Computed values

YAg$_4$In in #216 by PET-OMat-S (machine-learned potential) => bulk modulus K 78 GPa